Computed values

When bis(ethylcyclopentadienyl)ruthenium adsorbed on a full inhibitor layer of octylphosphonic acid (bound by OctPO3H2 + OH* → PC8H18O3* + H2O; 0.7 per nm²) on methylated amorphous SiO2 as a model for SiOCH, with 2.8 Si–CH3 nm⁻² and 1.4 OH nm⁻² (surface cell area 1.45 nm²) is calculated with ωB97M-V//r2SCAN+rVV10 (remark: not checked against measurements; one patch of a glass that a learned potential made; the slab may have a lower form), the energy change on adsorption of the intact molecule (negative if bound) is -1.03 eV.